{"formula": "amorphous Ga-Zn mixed oxide with a molar Ga-to-Zn ratio of 5:1", "case": "random atom, in the absence of defects", "xc": "r2SCAN ΔSCF", "remark": "not checked against measurements; a learned potential made the glass", "Ga 2p ⟨ΔE_b⟩ over 4 sites (zero at the mean Ga binding energy of the film without defects) [eV]": -0.06, "E_b(Ga 2p, lowest of 4 sites) − E_b(Ga 2p, defect-free film mean) [eV]": -0.41, "ΔBE(Ga 2p) relative to the Ga mean in the defect-free film (max of 4 sites) [eV]": 0.21, "intersite spread in the chemical shift of the Ga 2p photoelectron binding energy (1σ, 4 sites) [eV]": 0.26, "O 1s ⟨ΔE_b⟩ over 16 sites (zero at the mean O binding energy of the film without defects) [eV]": 0.05, "E_b(O 1s, lowest of 16 sites) − E_b(O 1s, defect-free film mean) [eV]": -0.99}
{"formula": "amorphous In-Ga-Zn-O (In:Ga:Zn = 2:1:1)", "case": "Ga atom (with a share of the trapped electrons; neighbours O at 1.88, 1.92 and 1.98 Å; nearest metal In at 2.69 Å; 1.51 Å from the defect) at an O vacancy (charge 0; the missing O was bonded to 1 In, 1 Ga and 1 Zn; nearest metals Ga at 1.5 Å, In at 1.9 Å, Zn at 2.5 Å, Ga at 3.4 Å and Zn at 3.5 Å)", "xc": "LAK ΔSCF on r2SCAN geometries", "remark": "not checked against measurements; a learned potential made the glass", "E_B(Ga 2p) − ⟨E_B(Ga 2p, defect-free film)⟩ [eV]": -0.43}
{"formula": "amorphous In-Ga-Zn-O (In:Ga:Zn = 2:2:1)", "case": "Ga atom (with a share of the trapped electrons; neighbours O at 1.95, 2.03 and 2.03 Å; nearest metal Zn at 2.50 Å; 2.89 Å from the defect) at interstitial H (charge -1; as a hydroxyl; nearest metals Zn at 2.5 Å, In at 2.7 Å, In at 2.8 Å, Ga at 2.9 Å and Zn at 2.9 Å)", "xc": "LAK ΔSCF on r2SCAN geometries", "remark": "not checked against measurements; a learned potential made the glass; it may ionize in a larger cell; metals trap two of the electrons, and in HSE06 such forms are almost never as stable as charge +1; includes a lasting rearrangement of the glass; without the cell's charged background, about 0.2 eV higher per unit of positive charge", "E_B(Ga 2p) − ⟨E_B(Ga 2p, defect-free film)⟩ [eV]": -0.50}
{"formula": "Ga2O3 in the amorphous state", "case": "Ga atom (with a share of the trapped electrons; neighbours O at 1.92, 2.04 and 2.27 Å; nearest metal Ga at 2.49 Å; 4.92 Å from the defect) at interstitial H (charge -1; as a hydroxyl; nearest metals Ga at 2.3 Å, Ga at 2.5 Å, Ga at 2.6 Å, Ga at 2.9 Å and Ga at 3.2 Å)", "xc": "HSE06 ΔSCF on r2SCAN geometries", "remark": "not checked against measurements; a learned potential made the glass; metals trap two of the electrons, and in HSE06 such forms are almost never as stable as charge +1; includes a lasting rearrangement of the glass; without the cell's charged background, about 0.2 eV higher per unit of positive charge", "E_B(Ga 2p) − ⟨E_B(Ga 2p, defect-free film)⟩ [eV]": -1.04}
{"formula": "GaN capped with SiO2 on its polar surfaces", "case": "Ga atom (bonded to 4 N at 1.88 to 2.29 Å; 2.0 Å from the defect's centre; 5.8 Å into the GaN from the interface at the N face (000-1) of GaN) at interstitial H (charge +1; 4.7 Å into the GaN from the interface at the Ga face (0001) of GaN) in a stack", "xc": "HSE06 ΔSCF", "remark": "atoms' shifts narrowly missed their lab check; one small model of the interface", "Ga 2p core-level shift relative to the same atom in the defect-free structure [eV]": 1.12}
{"formula": "low-density a-InGaZnO4 (ρ = 5.24 g/cm³)", "case": "Ga atom (neighbours O at 1.83, 1.84, 1.92 and 1.96 Å; nearest metal Zn at 3.12 Å; 1.78 Å from the defect) at an O vacancy (charge +2; the missing O was bonded to 2 Ga and 1 Zn; nearest metals Ga at 1.8 Å, Ga at 2.0 Å, Zn at 2.3 Å, Zn at 3.0 Å and Zn at 3.7 Å)", "xc": "r2SCAN ΔSCF", "remark": "not checked against measurements; a learned potential made the glass; includes a lasting rearrangement of the glass; without the cell's charged background, about 0.2 eV higher per unit of positive charge", "E_B(Ga 2p) − ⟨E_B(Ga 2p, defect-free film)⟩ [eV]": 0.36}
{"formula": "amorphous In-Ga-Zn-O (In:Ga:Zn = 1:1:2)", "case": "metal atom (of those within 4 Å) whose 1s level changes most at interstitial H (charge +1)", "xc": "LAK ΔSCF on r2SCAN geometries", "remark": "not checked against measurements; a learned potential made the glass; without the cell's charged background, about 0.2 eV higher per unit of positive charge", "average Ga 2p binding energy shift for 7 sites occupied by Ga, with respect to the Ga average in the defect-free film [eV]": 0.13, "minimum Ga 2p core-level binding-energy shift over 7 Ga sites (relative to the Ga mean in the defect-free film) [eV]": -0.29, "Ga 2p binding energy minus its mean over Ga atoms in the defect-free film, highest of 7 sites where the atom in question is Ga [eV]": 0.27}
{"formula": "amorphous In-Ga-Zn-O (In:Ga:Zn = 3:2:1)", "case": "metal atom (of those within 4 Å) whose 1s level changes most at interstitial H (charge +1)", "xc": "LAK ΔSCF on r2SCAN geometries", "remark": "not checked against measurements; a learned potential made the glass; without the cell's charged background, about 0.2 eV higher per unit of positive charge", "average Ga 2p binding energy shift for 4 sites occupied by Ga, with respect to the Ga average in the defect-free film [eV]": 0.13, "minimum Ga 2p core-level binding-energy shift over 4 Ga sites (relative to the Ga mean in the defect-free film) [eV]": -0.38, "Ga 2p binding energy minus its mean over Ga atoms in the defect-free film, highest of 4 sites where the atom in question is Ga [eV]": 0.37}